Computed values

With r2SCAN+U, we obtain for ScCrTeO6 (P-31c) a shear modulus of 96.7 GPa, a Young's modulus of 246 GPa, a Poisson ratio of 0.27, a density of 5.28 g/cm³, a hydrostatic bulk modulus of 173 GPa and a universal anisotropy index of 0.22.

With r2SCAN, we obtain for La3Pd2Sn3 (Cmcm) a shear modulus of 35.8 GPa, a Young's modulus of 92.0 GPa, a Poisson ratio of 0.28, a density of 7.69 g/cm³, a hydrostatic bulk modulus of 70.2 GPa and a universal anisotropy index of 0.08.

Calculations on Sr11In7 (Fm-3m) with r2SCAN yield a shear modulus of 16.7 GPa, a Young's modulus of 41.1 GPa, a Poisson ratio of 0.23, a density of 4.15 g/cm³, a hydrostatic bulk modulus of 25.7 GPa and a universal anisotropy index of 0.04.

With r2SCAN, we obtain for Ho5Ru19P12 (P-62m) a shear modulus of 94.4 GPa, a Young's modulus of 249 GPa, a Poisson ratio of 0.32, a density of 9.79 g/cm³, a hydrostatic bulk modulus of 225 GPa and a universal anisotropy index of 0.29.

Calculations on Hf2Ge (P-62m) with r2SCAN yield a shear modulus of 84.9 GPa, a Young's modulus of 212 GPa, a Poisson ratio of 0.25, a density of 12.2 g/cm³, a hydrostatic bulk modulus of 140 GPa and a universal anisotropy index of 0.19.

With r2SCAN, we obtain for TmFe4Al8 (I4/mmm) a shear modulus of 90.5 GPa, a Young's modulus of 217 GPa, a Poisson ratio of 0.20, a density of 5.38 g/cm³, a hydrostatic bulk modulus of 121 GPa and a universal anisotropy index of 0.28.

Calculations on AgC4N3 (Ima2) with r2SCAN+rVV10 yield a shear modulus of 4.2 GPa, a Young's modulus of 12.2 GPa, a Poisson ratio of 0.43, a density of 2.77 g/cm³, a hydrostatic bulk modulus of 21.2 GPa and a universal anisotropy index of 8.6.

Calculations on TbMnB4 (Pbam) with r2SCAN yield a shear modulus of 193 GPa, a Young's modulus of 433 GPa, a Poisson ratio of 0.12, a density of 7.28 g/cm³, a hydrostatic bulk modulus of 189 GPa and a universal anisotropy index of 0.15.

With r2SCAN, we obtain for La3Cu2B2N3 (I4/mmm) a shear modulus of 68.0 GPa, a Young's modulus of 175 GPa, a Poisson ratio of 0.29, a density of 6.90 g/cm³, a hydrostatic bulk modulus of 137 GPa and a universal anisotropy index of 0.52.

Calculations on Y6IrAg5 (Cmmm) with r2SCAN yield a shear modulus of 29.5 GPa, a Young's modulus of 78.7 GPa, a Poisson ratio of 0.33, a density of 7.58 g/cm³, a hydrostatic bulk modulus of 79.1 GPa and a universal anisotropy index of 0.11.

With r2SCAN, we obtain for CaMg7 (P-6m2) a shear modulus of 10.9 GPa, a Young's modulus of 29.6 GPa, a Poisson ratio of 0.36, a density of 1.76 g/cm³, a hydrostatic bulk modulus of 34.4 GPa and a universal anisotropy index of 4.9.

With r2SCAN, we obtain for Ni8Ge2B3 (Pmmn) a shear modulus of 91.4 GPa, a Young's modulus of 240 GPa, a Poisson ratio of 0.32, a density of 8.40 g/cm³, a hydrostatic bulk modulus of 216 GPa and a universal anisotropy index of 0.46.

Calculations on Sn3TeS8 (R-3m) with r2SCAN+rVV10 yield a shear modulus of 20.0 GPa, a Young's modulus of 50.2 GPa, a Poisson ratio of 0.25, a density of 4.32 g/cm³, a hydrostatic bulk modulus of 25.1 GPa and a universal anisotropy index of 4.6.

With r2SCAN, we obtain for Sb2(SO4)3 (P21/c) a shear modulus of 20.0 GPa, a Young's modulus of 48.0 GPa, a Poisson ratio of 0.20, a density of 3.88 g/cm³, a hydrostatic bulk modulus of 26.1 GPa and a universal anisotropy index of 0.99.

Calculations on SrZrTeO6 (P-31c) with r2SCAN yield a shear modulus of 44.7 GPa, a Young's modulus of 116 GPa, a Poisson ratio of 0.30, a density of 5.00 g/cm³, a hydrostatic bulk modulus of 82.7 GPa and a universal anisotropy index of 1.1.

With r2SCAN+U, we obtain for alpha-MnSO4 a shear modulus of 36.9 GPa, a Young's modulus of 93.7 GPa, a Poisson ratio of 0.27, a density of 3.44 g/cm³, a hydrostatic bulk modulus of 63.7 GPa and a universal anisotropy index of 0.49. Experiment gives MnSO4 (Cmcm) a density of 3.47 g/cm³ (α, X-ray density, from lattice constants).

Calculations on MgVB4 (P6/mmm) with r2SCAN yield a shear modulus of 178 GPa, a Young's modulus of 410 GPa, a Poisson ratio of 0.15, a density of 3.76 g/cm³, a hydrostatic bulk modulus of 190 GPa and a universal anisotropy index of 0.99.

Calculations on Ba5Mg4Ga (P4/mmm) with r2SCAN yield a shear modulus of 12.4 GPa, a Young's modulus of 30.3 GPa, a Poisson ratio of 0.22, a density of 3.54 g/cm³, a hydrostatic bulk modulus of 18.2 GPa and a universal anisotropy index of 1.4.

Calculations on La4Bi2SbTe (P2/m) with r2SCAN+rVV10 yield a shear modulus of 31.7 GPa, a Young's modulus of 80.0 GPa, a Poisson ratio of 0.26, a density of 7.19 g/cm³, a hydrostatic bulk modulus of 56.4 GPa and a universal anisotropy index of 1.9.

Calculations on monoclinic BiScO3 with r2SCAN yield a shear modulus of 61.6 GPa, a Young's modulus of 153 GPa, a Poisson ratio of 0.24, a density of 7.28 g/cm³, a hydrostatic bulk modulus of 94.5 GPa and a universal anisotropy index of 0.18.

With r2SCAN, we obtain for Ag4AuGa (Amm2) a shear modulus of 25.4 GPa, a Young's modulus of 70.5 GPa, a Poisson ratio of 0.39, a density of 11.3 g/cm³, a hydrostatic bulk modulus of 107 GPa and a universal anisotropy index of 0.75.

With r2SCAN, we obtain for Hf3TaGa2 (Fmm2) a shear modulus of 89.0 GPa, a Young's modulus of 221 GPa, a Poisson ratio of 0.24, a density of 12.6 g/cm³, a hydrostatic bulk modulus of 143 GPa and a universal anisotropy index of 0.13.

Calculations on Co2Ge3 (C2/c) with r2SCAN yield a shear modulus of 66.7 GPa, a Young's modulus of 171 GPa, a Poisson ratio of 0.28, a density of 7.61 g/cm³, a hydrostatic bulk modulus of 126 GPa and a universal anisotropy index of 1.2.

With r2SCAN, we obtain for YMg4Rh5 (P4/mmm) a shear modulus of 58.8 GPa, a Young's modulus of 152 GPa, a Poisson ratio of 0.29, a density of 7.37 g/cm³, a hydrostatic bulk modulus of 123 GPa and a universal anisotropy index of 0.09.